First-principles data

HgPoCl [C2/m] by r2SCAN+rVV10 -> calculated minimum direct band gap with spin-orbit coupling 0.49 eV
KLiBi2F8 [P-1] by DFT-r2SCAN -> calculated minimum direct band gap with spin-orbit coupling 4.13 eV
AcAgHg2F8 [I-4m2] by DFT-r2SCAN -> calculated minimum direct band gap with spin-orbit coupling 0.88 eV
Cs2PtBr3Cl [Amm2] by r2SCAN+rVV10 -> calculated minimum direct band gap with spin-orbit coupling 1.71 eV
PdSe6I2 [P-1] by r2SCAN+rVV10 -> calculated minimum direct band gap with spin-orbit coupling 0.71 eV
Li2CeI8 [C2/m] by r2SCAN+rVV10 -> calculated minimum direct band gap with spin-orbit coupling 0.62 eV
Cs5Se2I [I4/mcm] by r2SCAN+rVV10 -> calculated minimum direct band gap with spin-orbit coupling 2.03 eV
C5H4N2O5Pb [P2_1/c] by r2SCAN+rVV10 -> calculated minimum direct band gap with spin-orbit coupling 3.02 eV